| Crystal | Space group | System | Method | Remark | Isotropic ⁷⁵As hyperfine coupling a [MHz] | Axial ⁷⁵As hyperfine coupling b (A∥ = a + 2b) [MHz] |
|---|---|---|---|---|---|---|
| zinc-blende GaAs | F-43m | As on Ga's site, charge +1, spin 1/2, about Td symmetry, nucleus: As with 4 Ga at 2.45 to 2.46 Å, 3.94 Å from the atom with the most spin, mean of 12 alike | PBEsol on HSE06 geometries | the isotropic part lacks core polarization; in a test radical the isotropic part was over 25% off the all-electron value | 20.4 | 2.97 |